{"formula": "(C6H8N4)I2", "sg": "C2/m", "xc": "r2SCAN+rVV10", "principal EFG component Vzz at the N site [×10²¹ V/m²]": 7.12, "quadrupole asymmetry parameter for nitrogen": 0.83, "modulus of the nitrogen nuclear quadrupole coupling e²Qq/h [MHz]": 3.52, "N NQR frequency ν_NQR (highest line) [MHz]": 3.37, "principal EFG component Vzz at the I site [×10²¹ V/m²]": 4.10, "quadrupole asymmetry parameter for iodine": 0.28}
{"formula": "Zn₂MnP₂O₈", "sg": "P1̄, #2", "xc": "r2SCAN+U", "effective electron mass at 17° to the [110] direction [m_e]": 0.41, "me* at 21° from the (010) plane normal [m_e]": 0.46, "effective electron mass at 16° to the [11̄1̄] direction [m_e]": 0.48}
{"formula": "YTe₂Se", "sg": "Cmcm, #63", "xc": "r2SCAN+rVV10", "ωp [eV]": 6.63, "vF,rms [×10⁵ m/s]": 17.3, "λ × ρ0 [×10⁻¹⁶ Ω m²]": 19.4, "ωp,min [eV]": 0.41, "maximum Drude plasma frequency [eV]": 8.31, "product of resistivity and electron mean free path along the most favourable axis [×10⁻¹⁶ Ω m²]": 12.4}
{"formula": "TlAcP₂O₈", "sg": "R3̄, #148", "xc": "r²SCAN", "VB1–VB2 splitting [eV]": 0.00}
{"formula": "BaPt2GaSn", "sg": "P4/nmm", "xc": "r²SCAN", "imaginary part of the dielectric constant due to interband transitions at 3 eV": 8.8, "imaginary part of the dielectric constant due to interband transitions at 5 eV": 6.3}
{"formula": "CuGe₂As₃", "sg": "Imm2, #44", "xc": "r²SCAN", "mean imaginary dielectric constant ε₂ due to interband transitions at wavelengths of 800 to 2500 nm": 8.9}
{"formula": "Tl2CdSnTe4", "sg": "I-42m", "xc": "HSE06", "computed VBM–CBM gap [eV]": 0.76}
{"formula": "AgPdMg₂", "sg": "P4/mmm, #123", "xc": "r²SCAN", "bulk elastic modulus [GPa]": 86}
{"formula": "MgNa₂SiSe₄", "sg": "I4̄, #82", "xc": "r2SCAN+rVV10", "Si–Se nearest-neighbor distance [Å]": 2.28, "Mg–Se nearest-neighbor distance [Å]": 2.55, "Na–Se nearest-neighbor distance [Å]": 2.80}
{"formula": "Mn₅Co₂Sr₉O₂₁", "sg": "C2/c, #15", "xc": "r2SCAN+U", "stiffness coefficient c44 [GPa]": 50.3, "stiffness coefficient c55 [GPa]": 47.9, "stiffness coefficient c66 [GPa]": 61.3, "stiffness coefficient c15 [GPa]": 1.4, "stiffness coefficient c25 [GPa]": -1.9, "stiffness coefficient c35 [GPa]": -0.1}
{"formula": "C18H16O4S2", "sg": "P-1", "xc": "r2SCAN+SOC", "SOC-corrected r2SCAN band gap [eV]": 1.00}
{"formula": "MoPdRb₂S₄", "sg": "Fddd, #70", "xc": "r2SCAN+rVV10", "formation energy [eV per atom]": -1.02}